Q: What does HSE06 on r2SCAN geometries give for an O atom (neighbours Ga at 1.91 Å (which has 5 O), In at 2.22 Å (5 O), In at 2.24 Å (5 O), In at 2.26 Å (5 O); 2.45 Å from the defect) at an O vacancy holding one H (charge +1; as H on metal; the missing O was bonded to 3 In and 1 Ga; nearest metals Ga at 1.9 Å, In at 2.5 Å, In at 2.5 Å, In at 2.6 Å and Ga at 3.3 Å) in amorphous InGaZnO4 of low density (5.53 g/cm³) (remark: such values missed their lab check; a learned potential made the glass; the sign means little, as η is near 1)?
A: The ¹⁷O quadrupole coupling C_Q (eQV_zz/h) is 1.03 MHz and the EFG asymmetry parameter η is 0.99.

Task: estimate the HSE06 on r2SCAN geometries result for an O atom (bonded to 1 In and 3 Zn; 2.90 Å from the defect) at interstitial H (charge -1; as H on metal; nearest metals In at 1.8 Å, Ga at 2.2 Å, Zn at 2.3 Å, In at 3.1 Å and In at 3.3 Å) in amorphous 3:1:2 indium-gallium-zinc oxide (remark: such values missed their lab check; a learned potential made the glass; usually not the lowest form at this charge).
Answer: ¹⁷O quadrupole coupling C_Q (eQV_zz/h) -2.80 MHz

Q: What does r2SCAN give for an O atom (of a hydroxyl; neighbours Ga at 1.86 Å (which has 4 O), In at 2.09 Å (6 O); H at 1.034 Å; 1.03 Å from the defect) at interstitial H (charge +1; as a hydroxyl; nearest metals Ga at 2.5 Å, Ga at 2.5 Å, In at 2.6 Å, Ga at 2.7 Å and In at 3.1 Å) in amorphous 2:2:1 indium-gallium-zinc oxide (remark: such values missed their lab check; a learned potential made the glass)?
A: The ¹⁷O quadrupole coupling C_Q (eQV_zz/h) is 5.87 MHz and the EFG asymmetry parameter η is 0.29.

Q: What does r2SCAN give for an O atom (neighbours Ga at 1.92 Å (which has 4 O), Ga at 1.97 Å (4 O), In at 2.18 Å (5 O); 2.51 Å from the defect) at an O vacancy (charge +2; the missing O was bonded to 1 In and 2 Ga; nearest metals Ga at 2.3 Å, In at 2.3 Å, Ga at 2.8 Å, Ga at 3.2 Å and Ga at 3.2 Å) in amorphous 1:3:2 indium-gallium-zinc oxide (remark: such values missed their lab check; a learned potential made the glass)?
A: The ¹⁷O quadrupole coupling C_Q (eQV_zz/h) is 6.17 MHz and the EFG asymmetry parameter η is 0.56.

Task: estimate the r2SCAN result for an O atom (bonded to 2 In and 2 Zn at 1.95 to 2.22 Å) in amorphous In-Zn oxide (In:Zn = 1:3) (defect-free, quenched sample 4) (remark: such values missed their lab check; a learned potential made the glass; the sign means little, as η is near 1).
Answer: ¹⁷O quadrupole coupling C_Q (eQV_zz/h) -1.78 MHz and EFG asymmetry parameter η 0.92